According to GAM, the (110) facet of nickel digermanide (NiGe2) (space group Fm-3m, cubic) (10.0 Å thick film) has a D(E) averaged from about 0.2 eV below to about 0.2 eV above EF of 0.377 states/eV per atom.
According to DFT-PBEsol, tin incorporated on the iron sublattice (SnFe) in Fe2MnSi (space group Fm-3m, cubic) (1 in every 16 substituted) has a D(E) averaged from about 0.4 eV below to about 0.4 eV above EF of 0.850 states/eV per atom, a spin polarization near the Fermi level of 75.74 %, a M_tot per cell of 26.01 Bohr magnetons and a highest spin moment of any atom of 2.476 Bohr magnetons.
At the r2SCAN+rVV10 level, NiRhBa2 (space group R3m, rhombohedral) shows a calculated band gap of 0.0 eV.
At the DFT-PBEsol level, the (11-20) facet of AlLiRb2F6 (space group P-3m1, trigonal) (5.9 Å thick film) shows a conduction band minimum below the vacuum level of 1.4 eV.
According to DFT (LDA), a thin film exposing the (100) face of Hf4Se (roughly 8 angstroms thick) has a calculated band gap of 0.0 eV.
At the DFT-PBEsol level, CsRbH2Br4 (space group I422) shows a bulk modulus B of 12 GPa.
At the DFT-r2SCAN level, indium incorporated on the germanium sublattice (InGe) (site 4 of 8) in ordered Sn0.1Ge0.8Si0.1 (space group R3m, rhombohedral) (1 in every 24 substituted) shows a length of lattice vector a of 4.072 angstrom, a lattice parameter c of 50.20 angstrom, a doped-site bond distance d_avg, averaged over the 4 nearest neighbours of 2.587 angstrom and a ΔV/V (per-atom volumes) of 1.385 %.
According to DFT-HSE06, the (001) surface of In6GaSn2 (space group C2/m) (10.1 Å film) has a D(E) averaged from about 0.2 eV below to about 0.2 eV above EF of 0.319 states/eV per atom.
At the DFT-PBEsol level, ZrHf2O (space group Pnna, orthorhombic) shows a bulk modulus B of 154 GPa.
At the DFT (LDA) level, a neutral indium antisite on the gallium site (InGa) (site 6 of 6) in ordered In0.25Ga0.75Sb (space group R3m, rhombohedral) (simulation box of 48 atoms) shows a calculated energy gap between occupied and unoccupied states of 0.000 eV.
According to WC, the (100) facet of Cu2Ge (space group P4/nmm, tetragonal) (9.2 Å thick film) has a D(E) averaged from about 0.2 eV below to about 0.2 eV above EF of 0.469 states/eV per atom.
According to HSEsol, the (100) facet of AuPd8 (space group I4/mmm, tetragonal) (8.3 Å thick film) has a WF of 4.7 eV.